DFT results

| crystal | symmetry | case | functional | remark | change in volume per atom [%] |
|---|---|---|---|---|---|
| Ni5Pt6Si | No. 12 | point defect Fe_Ni (site 3 of 3), 1 in every 15 substituted | DFT-r2SCAN | doubtful: the run may have ended in a false, metastable or unconverged electronic or spin state | 0.877 |
| In6AsSb5 | P4mm | Sn substituting for In (next to 2 In and 8 Sb), 1 in 12 | DFT-r2SCAN | - | -3.287 |